| Formula | Space group | Case | Theory | Distance from the As atom to its nearest neighbour, Zn (charge -1) [Å] | Displacement of the As atom from the lattice site (charge -1) [Å] |
|---|---|---|---|---|---|
| ordered inverse spinel Zn2SnO4 | P4_122, no. 91 | As on the O site (As_O), 8d lattice site, coordination shell of 3 zinc and 1 tin atoms, mean neighbour distance 2.04 Å | HSE06 | 2.28 | 0.35 |